Calculated properties

- AuAgIn4 in P4/mmm, no. 123: PET-OMAD-S (machine-learned potential) bulk modulus B0 61 GPa